Calculated properties

RbCdScN2 (space group P-4m2); MACE-MPA-0 (machine-learned potential); shear modulus (Hill average) 15.44 GPa; Young's modulus (Hill average) 41.32 GPa; elastic constant C11 95.41 GPa; elastic constant C12 66.90 GPa; elastic constant C13 7.91 GPa; elastic constant C33 61.26 GPa
Al3P2As (space group P3m1); PET-OMAD-S (machine-learned potential); shear modulus (Hill average) 39.86 GPa; Young's modulus (Hill average) 102.2 GPa; elastic constant C11 140.2 GPa; elastic constant C12 52.63 GPa; elastic constant C13 42.37 GPa; elastic constant C33 147.5 GPa
KLaSn2O6 (space group P4/mmm); MACE-MPA-0+D3(BJ) (machine-learned potential); shear modulus (Hill average) 85.72 GPa; Young's modulus (Hill average) 217.8 GPa; elastic constant C11 289.4 GPa; elastic constant C12 77.64 GPa; elastic constant C13 98.19 GPa; elastic constant C33 299.4 GPa
Zn4TeO7 (space group F-43m); SevenNet-l3i5 (machine-learned potential); shear modulus (Hill average) 32.35 GPa; Young's modulus (Hill average) 89.39 GPa; elastic constant C11 148.0 GPa; elastic constant C12 114.6 GPa; elastic constant C44 50.28 GPa
Ni4AlAs3 (space group P-3m1), P-3m1 atomic arrangement with 25% mixed pairs; SevenNet-0 (machine-learned potential); shear modulus (Hill average) 18.09 GPa; Young's modulus (Hill average) 51.93 GPa; highest zone-centre vibration of the computed cell 267.5 cm⁻¹; energy relative to the P-6m2 order -2.012 meV/atom; Poisson's ratio (Hill average) 0.435
MgHf2Zr (space group Pmm2); SevenNet-0 (machine-learned potential); shear modulus (Hill average) 15.68 GPa; Young's modulus (Hill average) 44.20 GPa
Mg2CdCaTe4 (space group Cm); PBEsol; shear modulus (Hill average) 6.87 GPa; Young's modulus (Hill average) 19.27 GPa; Poisson's ratio (Hill average) 0.402; longitudinal speed of sound in a polycrystal 3.189 km/s; transverse speed of sound in a polycrystal 1.292 km/s
ordered Ge0.25Si0.75 (space group P3m1); LDA; shear modulus (Hill average) 63.50 GPa; Young's modulus (Hill average) 154.7 GPa; elastic constant C11 187.1 GPa; elastic constant C12 50.58 GPa; elastic constant C13 33.42 GPa
Ta4B3 (space group R3m); PET-OMAD-S (machine-learned potential); shear modulus (Hill average) 72.13 GPa; Young's modulus (Hill average) 195.1 GPa; elastic constant C11 369.9 GPa; elastic constant C12 132.8 GPa; elastic constant C13 155.3 GPa; elastic constant C33 355.3 GPa
MgCu2S2Se (space group P3m1); SevenNet-0 (machine-learned potential); shear modulus (Hill average) 12.50 GPa; Young's modulus (Hill average) 35.15 GPa; elastic constant C11 86.11 GPa; elastic constant C12 53.24 GPa; elastic constant C13 48.97 GPa; elastic constant C33 88.73 GPa
MnRu3 (space group P4/mmm); PET-OMat-S (machine-learned potential); shear modulus (Hill average) 136.2 GPa; Young's modulus (Hill average) 297.2 GPa; elastic constant C11 345.9 GPa; elastic constant C12 -32.89 GPa; elastic constant C13 59.04 GPa; elastic constant C33 229.7 GPa
In6PAs5 (space group Cm); GFN1-xTB (tight binding); shear modulus (Hill average) 14.32 GPa; Young's modulus (Hill average) 39.51 GPa; Poisson's ratio (Hill average) 0.380; Vickers hardness (empirical estimate) 2.162 GPa; longitudinal speed of sound in a polycrystal 3.686 km/s; transverse speed of sound in a polycrystal 1.622 km/s
ZrSiC2 (space group P63mc); SevenNet-l3i5+D3(BJ) (machine-learned potential) (remark: doubtful: the cell is unstable against strain in DFT); shear modulus (Hill average) 41.28 GPa; Young's modulus (Hill average) 112.5 GPa; elastic constant C11 243.3 GPa; elastic constant C12 103.1 GPa; elastic constant C13 77.36 GPa; elastic constant C33 223.5 GPa
Mg4AsI5 (space group P-62m); SevenNet-l3i5 (machine-learned potential); shear modulus (Hill average) 6.78 GPa; Young's modulus (Hill average) 18.60 GPa; elastic constant C11 28.67 GPa; elastic constant C12 25.26 GPa; elastic constant C13 13.85 GPa; elastic constant C33 56.27 GPa
zinc-blende SiGe (space group F-43m); PET-OMAD-S (machine-learned potential); shear modulus (Hill average) 46.46 GPa; Young's modulus (Hill average) 116.0 GPa; energy relative to the Cm structure -3.57 meV/atom
Ga2AlN3 (space group Immm); SevenNet-l3i5+D3(BJ) (machine-learned potential); shear modulus (Hill average) 112.3 GPa; Young's modulus (Hill average) 291.0 GPa